Simulation summary

When Mg5ZnSe6 (C2/m) is calculated with AM05 (remark: doubtful: it includes the strain energy of another functional's geometry), the ΔH_f is -1.06 eV/atom.

When InBP2 (P-3m1) is calculated with PBEsol+SOC, the electronic density of states near the Fermi level (within about 0.2 eV) is 0.360 states/eV per atom.